{"compound": "ordered Mg0.5Zn0.5O", "space_group": "R-3m", "system": "temperature: 300", "method": "DFT (r2SCAN)", "lattice thermal conductivity in its best direction at 300 K by the Boltzmann equation in r2SCAN [W/(m K)]": 12.29, "mean lattice thermal conductivity with one isotope of each element at 300 K by the Boltzmann equation in r2SCAN [W/(m K)]": 11.82, "share of the heat-carrying phonons' scattering that is by four-phonon collisions at 300 K by the Boltzmann equation in r2SCAN [%]": 11.0, "free path beyond which half of the heat is carried at 300 K by the Boltzmann equation in r2SCAN [nm]": 16.7, "lattice thermal conductivity along a at 300 K by the Boltzmann equation in r2SCAN [W/(m K)]": 12.29, "lattice thermal conductivity along b at 300 K by the Boltzmann equation in r2SCAN [W/(m K)]": 12.29}
{"compound": "Ge3 Na2 P3(1 0 0) surface", "space_group": "C2/m", "method": "DFT (r2SCAN)", "surface energy [J/m2]": 0.3}
{"compound": "In2 Pb2 S5", "space_group": "C2/m", "method": "DFT (r2SCAN)", "volume [Å³/atom]": 25}
{"compound": "Mo5 Ru1(01-14) surface", "space_group": "P-3m1", "method": "r2SCAN+rVV10", "surface energy [J/m2]": 3.3}